First-principles data

WNb (Cmme), (010) surface, 9.1 Å film / GGA-PBE / mean density of states in a window of roughly ±0.2 eV centred on EF 0.932 states/eV per atom
MnNbP (Pnma), (010) surface, 7.1 Å film / LDA / mean density of states in a window of roughly ±0.2 eV centred on EF 0.947 states/eV per atom / spin polarization around the Fermi energy -19.45 % / largest on-site spin moment 2.608 Bohr magnetons